Computed values

Sc4In3N7 (scandium indium nitride) (R-3m) was studied in r2SCAN meta-GGA (remark: without LO-TO splitting), where its highest zone-center phonon frequency equals 650 cm⁻¹. Within MACE-MPA-0 (machine-learned potential), AgCu2AsO4 (I-42m) (remark: doubtful: it relaxed to a cell whose proportions differ from the given one's by over 8%) is found to have a lowest optical phonon at the zone centre (negative if imaginary) of -38.83 cm⁻¹. Within r2SCAN meta-GGA, In4N3As (P3m1) (-3.6% [0001] uniaxial strain) is found to have a lattice constant a of 3.730 Å, a lattice constant c of 11.95 Å, a density of 6.647 g/cm³, a mean distance to the nearest neighbour of 2.206 Å and a mean transverse strain of 1.113 %. Ca2ZnWO6 (calcium zinc tungsten oxide) (I4/m) was studied in DFT (PBEsol), where its volume equals 11.6 Å³ per atom.